Computed values

Formula & Symmetry & Theory & Heat of formation [eV atom⁻¹] \\
\hline
CoPd7 & Fm-3m & PET-OMat-S (machine-learned potential) & 0.0 \\